Calculated properties

compound, space group, functional, elastic Debye temperature [K]
PbNb2O6, C2/m, DFT-r2SCAN, 367.2